Calculated properties

| Formula | Space group | System | Method | Remark | Calculated VBM–CBM gap [eV] |
|---|---|---|---|---|---|
| triclinic CsMgBeBr₅ | P1 | at the lattice parameters of CsMgBeCl₅ | DD-RSH-CAM | - | 7.4 |
| triclinic KHBrI | P1 | - | PBEsol | - | 3.8 |
| MgSc2HfO6 | R3 | - | HSE06 | - | 6.4 |
| hexagonal TlGaSSe | P6₃mc | ε_biax = +1.2% in the (0001) plane | TPSSh | doubtful | 0.2 |
| Ag2ScGaSe4 | I-4 | - | HSE06 | - | 2.4 |
| rhombohedral SrMgAgZn | R3m | - | HSE06 | - | 0.0 |
| rhombohedral Lu₂AsBi | R3̄m | ε_biax = +2.4% in the (0001) plane, all other strains zero | WC | - | 0.0 |
| trigonal LiTlZrF₆ | P312 | ε_biax = -1.5% in the (0001) plane | PBEsol0 | - | 7.4 |